DFT results

At the transition-state theory on ωB97M-V//r2SCAN+rVV10 level, the reaction O-H* + Ru(EtCp)2 → O-Ru(EtCp)* + EtCpH (Ru(EtCp)2 = bis(ethylcyclopentadienyl)ruthenium) at a full inhibitor layer of tris(dimethylamino)(methyl)silane (bound by SiMe(NMe2)3 + H* → SiC5H15N2* + C2H7N; 1.4 per nm²), less one molecule per cell, on OH-terminated amorphous SiO₂ (4.1 OH nm⁻²) (1.45 nm² periodic slab, gas held at 10 Pa) (remark: not checked against measurements; one patch of a glass that a learned potential made; the slab has a lower form; with estimated vibrations) shows a log10(r_net / s⁻¹) per site at 250 °C, competing reactions neglected of -11.9 and a log10(r_net / s⁻¹) per site at 350 °C, competing reactions neglected of -10.2. At the transition-state theory on optB88-vdW//r2SCAN+rVV10 level, the reaction [C2H6N]* + Ru(EtCp)2 → EtCp* + [C2H6N]Ru(EtCp) (Ru(EtCp)2 = bis(ethylcyclopentadienyl)ruthenium) at a full inhibitor layer of (dimethylamino)trimethylsilane (bound by SiMe3(NMe2) → SiC3H9* + C2H6N*; 1.1 per nm²) on (2×1)-O/Mo(110) with 1/2 ML of O at 3-fold sites (1.82 nm² periodic slab, gas held at 10 Pa) (remark: not checked against measurements; a structure isn't fully relaxed; from a constrained structure, not a true saddle; the products lie above the transition state; with estimated vibrations) shows a log10(r_net / s⁻¹) per site at 150 °C, competing reactions neglected of -31.3, a log10(r_net / s⁻¹) per site at 250 °C, competing reactions neglected of -24.7 and a log10(r_net / s⁻¹) per site at 350 °C, competing reactions neglected of -20.2. At the transition-state theory on optB88-vdW//r2SCAN+rVV10 level, the reaction O-H* + InMe3 → O-InMe2* + CH4 (InMe3 = trimethylindium) at a full inhibitor layer of (dimethylamino)trimethylsilane (bound by SiMe3(NMe2) + H* → SiC3H9* + C2H7N; 2.7 per nm²) on OH-terminated amorphous Al₂O₃ (7.2 OH nm⁻²) (1.11 nm² periodic slab, gas held at 10 Pa) (remark: not checked against measurements; from a constrained structure, not a true saddle; one patch of a glass that a learned potential made; the separated products may be too high; the slab has a lower form; with estimated vibrations) shows a log10(r_net / s⁻¹) per site at 150 °C, competing reactions neglected of -4.6, a log10(r_net / s⁻¹) per site at 250 °C, competing reactions neglected of -3.9 and a log10(r_net / s⁻¹) per site at 350 °C, competing reactions neglected of -3.4. At the transition-state theory on r2SCAN+rVV10 level, the reaction MoCl5 → MoCl4* + Cl* at a full inhibitor layer of 1,2-ethanedithiol (bound by ethanedithiol → C2H5S2* + ½ H2; 3.4 per nm²) on clean TiN(100) surface (1.78 nm² periodic slab, gas held at 10 Pa) (remark: not checked against measurements; from a constrained structure, not a true saddle; its electronic state is in doubt; other bonds change too; the adsorbed precursor is ionized, so this holds only at about one per cell; the inhibitors move aside, over an unknown barrier; the rate leaves out the wait in a deeper state, so may be far too fast; the reference layer relaxed to a lower form; the top may be a constrained point on the way into the layer; with estimated vibrations) shows a log10(r_net / s⁻¹) per site at 250 °C, competing reactions neglected of 4.1, a log10(r_net / s⁻¹) per site at 400 °C, competing reactions neglected of 4.1 and a log10(r_net / s⁻¹) per site at 550 °C, competing reactions neglected of 3.7. At the transition-state theory on r2SCAN+rVV10 level, the reaction HfCp(NMe2)3 → Hf(C5H5)(NMe2)2* + NMe2* (HfCp(NMe2)3 = (cyclopentadienyl)tris(dimethylamido)hafnium) at a full inhibitor layer of (dimethylamino)dimethyl(octyl)silane (bound by SiMe2(nOct)(NMe2) → SiC12H28N* + ½ H2; 1.3 per nm²) on clean Cu(111) surface (1.48 nm² periodic slab, gas held at 10 Pa) (remark: not checked against measurements; an unconfirmed saddle; the product can fall back, so it assumes a further step that takes 1 s; with estimated vibrations) shows a log10(r_net / s⁻¹) per site at 150 °C, competing reactions neglected of -36.7, a log10(r_net / s⁻¹) per site at 250 °C, competing reactions neglected of -33.0 and a log10(r_net / s⁻¹) per site at 350 °C, competing reactions neglected of -30.4. At the transition-state theory on optB88-vdW//r2SCAN+rVV10 level, the reaction [C4H9S]* + MoO2Br2 → Br* + [C4H9S]MoO2Br* at a full inhibitor layer of butanethiol (bound by BuSH → C4H9S* + ½ H2; 6.1 per nm²), less one molecule per cell, on clean W(110) surface (1.48 nm² periodic slab, gas held at 10 Pa) (remark: not checked against measurements; from a constrained structure, not a true saddle; the adsorbed precursor is ionized, so this holds only at about one per cell; the reference layer relaxed to a lower form; the top may be a constrained point on the way into the layer; with estimated vibrations) shows a log10(r_net / s⁻¹) per site at 250 °C, competing reactions neglected of 1.3, a log10(r_net / s⁻¹) per site at 400 °C, competing reactions neglected of 0.8 and a log10(r_net / s⁻¹) per site at 550 °C, competing reactions neglected of 0.5. According to transition-state theory on r2SCAN+rVV10, the reaction MoCl5 → MoCl4* + Cl* at a full inhibitor layer of butylphosphonic acid (bound by BuPO3H2 → PC4H10O3* + ½ H2; 5.2 per nm²), less one molecule per cell, on bare cubic-phase TaN(100) with a distortion (1.54 nm² periodic slab, gas held at 10 Pa) (remark: not checked against measurements; each molecule is taken to wait as the bound ion; from a constrained structure, not a true saddle; the adsorbed precursor is ionized, so this holds only at about one per cell; the ideal slab's distortion is peculiar to this cell; the product can fall back, so it assumes a further step that takes 1 s; the reference layer relaxed to a lower form; the top may be a constrained point on the way into the layer; with estimated vibrations) has a log10(r_net / s⁻¹) per site at 250 °C, competing reactions neglected of 1.4, a log10(r_net / s⁻¹) per site at 400 °C, competing reactions neglected of 0.5 and a log10(r_net / s⁻¹) per site at 550 °C, competing reactions neglected of -0.1. According to transition-state theory on optB88-vdW//r2SCAN+rVV10, the reaction [C4H9O3P]H* + MoCl5 → [C4H9O3P]MoCl4* + HCl at a full inhibitor layer of butylphosphonic acid (bound by BuPO3H2 → PC4H10O3* + ½ H2; 5.4 per nm²) on bare Co(0001) (1.47 nm² cell, gas at 10 Pa) (remark: not checked against measurements; from a constrained structure, not a true saddle; the adsorbed precursor is ionized, so this holds only at about one per cell; the final products' energy is unknown; with estimated vibrations) has a log10(r_net / s⁻¹) per site at 250 °C, competing reactions neglected of -43.1, a log10(r_net / s⁻¹) per site at 400 °C, competing reactions neglected of -33.7 and a log10(r_net / s⁻¹) per site at 550 °C, competing reactions neglected of -27.7. At the transition-state theory on rev-vdW-DF2//r2SCAN+rVV10 level, the reaction O-H* + Ru(EtCp)2 → O-Ru(EtCp)* + EtCpH (Ru(EtCp)2 = bis(ethylcyclopentadienyl)ruthenium) at a full inhibitor layer of bis(dimethylamino)dimethylsilane (bound by SiMe2(NMe2)2 + H* → SiC4H12N* + C2H7N; 1.9 per nm²), less one molecule per cell, on disordered RuO₂ on Ru(0001) with an OH density of 3.8 nm⁻² (ruthenium native-oxide model) (1.57 nm² periodic slab, gas held at 10 Pa) (remark: not checked against measurements; its electronic state is in doubt; one patch of a glass that a learned potential made; with estimated vibrations) shows a log10(r_net / s⁻¹) per site at 150 °C, competing reactions neglected of -11.7, a log10(r_net / s⁻¹) per site at 250 °C, competing reactions neglected of -9.8 and a log10(r_net / s⁻¹) per site at 350 °C, competing reactions neglected of -8.5. According to transition-state theory on r2SCAN+rVV10, the reaction OctSH → C8H17S* + H* (by S-H scission; OctSH = 1-octanethiol) on OH-terminated amorphous HfO₂ (6.7 OH nm⁻²) (2.39 nm² periodic slab, gas held at 10 Pa) (remark: this method missed its lab check on sticking probabilities; one patch of a glass that a learned potential made; the product can fall back, so it assumes a further step that takes 1 s; the product is barely a minimum; with estimated vibrations) has a log10(r_net / s⁻¹) per site at 150 °C, competing reactions neglected of -4.6, a log10(r_net / s⁻¹) per site at 250 °C, competing reactions neglected of -5.4, a log10(r_net / s⁻¹) per site at 350 °C, competing reactions neglected of -7.1 and a log10(r_net / s⁻¹) per site at 450 °C, competing reactions neglected of -8.4. At the transition-state theory on r2SCAN+rVV10 level, the reaction Ge-H* + HfCl4 → Ge-HfCl3* + HCl on H-passivated Ge(100)-2×1 with each dimer atom bonded to one H (1.28 nm² periodic slab, gas held at 10 Pa) (remark: this method missed its lab check on sticking probabilities; with estimated vibrations) shows a log10(r_net / s⁻¹) per site at 150 °C, competing reactions neglected of -11.2, a log10(r_net / s⁻¹) per site at 250 °C, competing reactions neglected of -8.9, a log10(r_net / s⁻¹) per site at 350 °C, competing reactions neglected of -7.3 and a log10(r_net / s⁻¹) per site at 450 °C, competing reactions neglected of -6.2. At the transition-state theory on r2SCAN+rVV10 level, the reaction Hf(NMe2)4 → C8H23HfN4* + H* (by C-H scission; Hf(NMe2)4 = tetrakis(dimethylamido)hafnium) at a full inhibitor layer of butylphosphonic acid (bound by BuPO3H2 → PC4H10O3* + ½ H2; 4.8 per nm²), less one molecule per cell, on bare Pt(111) (1.67 nm² cell, gas at 10 Pa) (remark: not checked against measurements; other bonds change too; the reference layer relaxed to a lower form; with estimated vibrations) shows a log10(r_net / s⁻¹) per site at 150 °C, competing reactions neglected of -11.5, a log10(r_net / s⁻¹) per site at 250 °C, competing reactions neglected of -10.4 and a log10(r_net / s⁻¹) per site at 350 °C, competing reactions neglected of -9.7. According to transition-state theory on r2SCAN+rVV10, the reaction C6H18NSi2* + H2 → SiMe3(NHSiMe3) + H* at a full inhibitor layer of hexamethyldisilazane (bound by SiMe3(NHSiMe3) → Si2C6H18N* + ½ H2; 1.9 per nm²) on clean Ru(0001) surface (1.57 nm² periodic slab, gas held at 10 Pa) (remark: this method missed its lab check on layers' densities and losses; a barrierless path may exist; a higher saddle may lie on the way; the loss may only thin the layer) has a log10(r_net / s⁻¹) per site at 150 °C, competing reactions neglected of -3.2, a log10(r_net / s⁻¹) per site at 250 °C, competing reactions neglected of 0.4, a log10(r_net / s⁻¹) per site at 350 °C, competing reactions neglected of 2.1 and a log10(r_net / s⁻¹) per site at 450 °C, competing reactions neglected of 2.5. According to transition-state theory on optB88-vdW//r2SCAN+rVV10, the reaction Ru(EtCp)(dmpd) → RuC14H20* (in which its Ru-C bond parts; Ru(EtCp)(dmpd) = (2,4-dimethylpentadienyl)(ethylcyclopentadienyl)ruthenium) on amorphous MoO3 with 4.1 OH per nm² (a model of molybdenum's native oxide) (1.46 nm² cell, gas at 10 Pa) (remark: r2SCAN+rVV10 missed its lab check on sticking probabilities; a spin crossing wasn't calculated; an approximate top, which may be no true saddle; an electron probably moves on adsorption; its electronic state is in doubt; one patch of a glass that a learned potential made; the adsorbed molecule is an ion; the path was followed in a higher electronic state; the product can fall back, so it assumes a further step that takes 1 s; with estimated vibrations) has a log10(r_net / s⁻¹) per site at 150 °C, competing reactions neglected of 0.0, a log10(r_net / s⁻¹) per site at 250 °C, competing reactions neglected of -0.2, a log10(r_net / s⁻¹) per site at 350 °C, competing reactions neglected of -0.6 and a log10(r_net / s⁻¹) per site at 450 °C, competing reactions neglected of -2.3. According to transition-state theory on rev-vdW-DF2//r2SCAN+rVV10, the reaction O-H* + HfCl4 → O-HfCl3* + HCl at a full inhibitor layer of (dimethylamino)trimethylsilane (bound by SiMe3(NMe2) + H* → SiC3H9* + C2H7N; 2.8 per nm²) on w-CoO(0001) with a bridging OH density of 5.7 × 10¹⁴ cm⁻² (Co native oxide model) (1.40 nm² periodic slab, gas held at 10 Pa) (remark: not checked against measurements; from a constrained structure, not a true saddle; other bonds change too; the inhibitors move aside, over an unknown barrier; the top may be a constrained point on the way into the layer; this method nearly closes the oxide's gap; with estimated vibrations) has a log10(r_net / s⁻¹) per site at 150 °C, competing reactions neglected of -18.4, a log10(r_net / s⁻¹) per site at 250 °C, competing reactions neglected of -15.3 and a log10(r_net / s⁻¹) per site at 350 °C, competing reactions neglected of -13.2. At the transition-state theory on ωB97M-V//r2SCAN+rVV10 level, the reaction [C2H4S2]H* + Ru(EtCp)2 → [C2H4S2]Ru(EtCp)* + EtCpH (Ru(EtCp)2 = bis(ethylcyclopentadienyl)ruthenium) at a full inhibitor layer of 1,2-ethanedithiol (bound by ethanedithiol + NH2* → C2H5S2* + NH3; 3.4 per nm²), less one molecule per cell, on NH₂/NH-terminated amorphous Si₃N₄ (4.3 NH₂/nm², 4.3 NH/nm²) (1.16 nm² periodic slab, gas held at 10 Pa) (remark: not checked against measurements; a lower path may exist; its edge-sharing tetrahedra may be unusually reactive; one patch of a glass that a learned potential made; the product can fall back, so it assumes a further step that takes 1 s; the reference layer relaxed to a lower form; the slab has a lower form; with estimated vibrations) shows a log10(r_net / s⁻¹) per site at 150 °C, competing reactions neglected of -15.5, a log10(r_net / s⁻¹) per site at 250 °C, competing reactions neglected of -14.3 and a log10(r_net / s⁻¹) per site at 350 °C, competing reactions neglected of -11.9. According to transition-state theory on optB88-vdW//r2SCAN+rVV10, the reaction N-H* + Hf(NMe2)4 → N-Hf(NMe2)3* + HNMe2 (Hf(NMe2)4 = tetrakis(dimethylamido)hafnium) at a full inhibitor layer of (dimethylamino)trimethylsilane (bound by SiMe3(NMe2) + H* → SiC3H9* + C2H7N; 2.5 per nm²), less one molecule per cell, on amorphous Si₂N₂O functionalized with NH₂ at 1.7/nm², OH at 3.4/nm² and NH at 3.4/nm² (1.18 nm² periodic slab, gas held at 10 Pa) (remark: not checked against measurements; its edge-sharing tetrahedra may be unusually reactive; one patch of a glass that a learned potential made; the slab has a lower form; with estimated vibrations) has a log10(r_net / s⁻¹) per site at 150 °C, competing reactions neglected of -14.8, a log10(r_net / s⁻¹) per site at 250 °C, competing reactions neglected of -13.7 and a log10(r_net / s⁻¹) per site at 350 °C, competing reactions neglected of -13.0. According to transition-state theory on optB88-vdW//r2SCAN+rVV10, the reaction O-H* + Si(nPr)(OMe)3 → O-Si(nPr)(OMe)2* + MeOH (Si(nPr)(OMe)3 = trimethoxy(propyl)silane) on a-WO₃ with 4.1 OH/nm² (W native oxide model) (1.46 nm² periodic slab, gas held at 10 Pa) (remark: r2SCAN+rVV10 missed its lab check on sticking probabilities; a higher saddle may lie on the way; an approximate top, which may be no true saddle; one patch of a glass that a learned potential made; with estimated vibrations) has a log10(r_net / s⁻¹) per site at 150 °C, competing reactions neglected of 1.6, a log10(r_net / s⁻¹) per site at 250 °C, competing reactions neglected of 0.6, a log10(r_net / s⁻¹) per site at 350 °C, competing reactions neglected of -0.2 and a log10(r_net / s⁻¹) per site at 450 °C, competing reactions neglected of -0.8. According to transition-state theory on r2SCAN+rVV10, the reaction Mo(NMe2)3* + H2 → MoH(NMe2)2* + HNMe2 on Cu2O(100) with 5.6 bridging OH per nm² (a model of copper's native oxide), carrying the product of O-H* + Mo(NMe2)4 → O-Mo(NMe2)3* + HNMe2 (1.43 nm² periodic slab, gas held at 10 Pa) (remark: not checked against measurements; a structure isn't fully relaxed; its electronic state is in doubt) has a log10(r_net / s⁻¹) per site at 150 °C, competing reactions neglected of -9.2, a log10(r_net / s⁻¹) per site at 250 °C, competing reactions neglected of -7.1, a log10(r_net / s⁻¹) per site at 350 °C, competing reactions neglected of -5.6 and a log10(r_net / s⁻¹) per site at 450 °C, competing reactions neglected of -4.6. According to transition-state theory on optB88-vdW//r2SCAN+rVV10, the reaction Ru(EtCp)2 → Ru(EtCp)* + EtCp* (Ru(EtCp)2 = bis(ethylcyclopentadienyl)ruthenium) on clean Ta(110) surface (1.23 nm² periodic slab, gas held at 10 Pa) (remark: r2SCAN+rVV10 missed its lab check on sticking probabilities; a higher saddle may lie on the way; the adsorbed molecule has a nearly broken bond) has a log10(r_net / s⁻¹) per site at 150 °C, competing reactions neglected of 4.2, a log10(r_net / s⁻¹) per site at 250 °C, competing reactions neglected of 4.1, a log10(r_net / s⁻¹) per site at 350 °C, competing reactions neglected of 4.1 and a log10(r_net / s⁻¹) per site at 450 °C, competing reactions neglected of 4.1.